Computed values

Cl6 K1 Li1 Sr2 (#146) by HSE06 -> calculated Eg^dir 6.80 eV, calculated electronic band gap Eg with SOC included 6.78 eV
Li2Mo4O13 (P-1) by HSE06 -> calculated Eg^dir 3.63 eV, calculated electronic band gap Eg with SOC included 3.62 eV
TlCuIrBr6 (C2) by HSE06 -> calculated Eg^dir 1.30 eV
C12H20N4O12P4 (#2) by HSE06 -> calculated Eg^dir 5.06 eV, calculated electronic band gap Eg with SOC included 4.93 eV